Crystal, System, Functional, Highest normal-mode frequency (harmonic) [cm⁻¹]
[CoCl2(OH)(H2O)2]⁻(aq), "trigonal bipyramidal, quartet", B3LYP-D4/C-PCM with no outer waters, 3826
[Cu(C2H8N2)(H2O)3]²⁺(aq), "square pyramidal, doublet, ligand bound by 2 amine N; ligand, in any protonation state: ethylenediamine", B3LYP-D4/C-PCM with no outer waters, 3837
[Cu(C3H4N2)2(H2O)4]²⁺(aq), "octahedral, doublet, ligand bound by 2 ring N, protonated at ring N ×2; ligand, in any protonation state: imidazole", B3LYP-D4/C-PCM with no outer waters, 3846
aqueous species Pb(C2H4NO2)(H2O)3⁺, "roughly square pyramidal, singlet, ligand bound by 1 amine N and 1 carboxyl O; ligand, in any protonation state: glycinate", B3LYP-D4/C-PCM with no outer waters, 3835